Task: estimate the r2SCAN result for tetragonal AlZr2Mg (P4/mmm, no. 123).
Answer: reflectivity (450 nm) 54 %, reflectivity (550 nm) 52 %, reflectivity (633 nm) 55 % and reflectivity (650 nm) 56 %

Task: estimate the r2SCAN result for hexagonal GaZnNb4C2 (P-6m2, no. 187).
Answer: reflectivity (450 nm) 53 %, reflectivity (550 nm) 45 %, reflectivity (633 nm) 46 % and reflectivity (650 nm) 47 %

Task: estimate the r2SCAN result for monoclinic Al2Ca3Si4 (C2/m, no. 12).
Answer: reflectivity (450 nm) 49 %, reflectivity (550 nm) 49 %, reflectivity (633 nm) 50 % and reflectivity (650 nm) 49 %

Task: estimate the r2SCAN result for trigonal Zn2Ag2SrBa (P-3m1, no. 164).
Answer: reflectivity (450 nm) 68 %, reflectivity (550 nm) 67 %, reflectivity (633 nm) 66 % and reflectivity (650 nm) 66 %

Task: estimate the r2SCAN result for orthorhombic Rh5La2B4 (Fmmm, no. 69).
Answer: reflectivity (450 nm) 44 %, reflectivity (550 nm) 51 %, reflectivity (633 nm) 52 % and reflectivity (650 nm) 52 %

Task: estimate the r2SCAN result for tetragonal ZnFeMn (I4mm, no. 107).
Answer: reflectivity (450 nm) 52 %, reflectivity (550 nm) 54 %, reflectivity (633 nm) 56 % and reflectivity (650 nm) 56 %

Q: What does r2SCAN give for orthorhombic Zn2Sr2Si3 (Cmcm, no. 63)?
A: The reflectivity (450 nm) is 53 %, the reflectivity (550 nm) is 49 %, the reflectivity (633 nm) is 46 % and the reflectivity (650 nm) is 47 %.

Q: What does r2SCAN give for tetragonal Pt4Y2P3 (I-4m2, no. 119)?
A: The reflectivity (450 nm) is 42 %, the reflectivity (550 nm) is 41 %, the reflectivity (633 nm) is 46 % and the reflectivity (650 nm) is 47 %.

Task: estimate the r2SCAN result for tetragonal AgCu4Sr2As3 (P-4m2, no. 115).
Answer: reflectivity (450 nm) 40 %, reflectivity (550 nm) 41 %, reflectivity (633 nm) 48 % and reflectivity (650 nm) 46 %

Q: What does r2SCAN give for hexagonal molybdenum diboride (P6_3/mmc, no. 194)?
A: The reflectivity (450 nm) is 45 %, the reflectivity (550 nm) is 44 %, the reflectivity (633 nm) is 51 % and the reflectivity (650 nm) is 52 %.

Task: estimate the r2SCAN result for orthorhombic Cu3Ca2 (Immm, no. 71).
Answer: reflectivity (450 nm) 49 %, reflectivity (550 nm) 57 %, reflectivity (633 nm) 66 % and reflectivity (650 nm) 67 %

Task: estimate the r2SCAN result for Sc3RuSi3 (Pnma).
Answer: reflectivity (450 nm) 45 %, reflectivity (550 nm) 47 %, reflectivity (633 nm) 50 % and reflectivity (650 nm) 50 %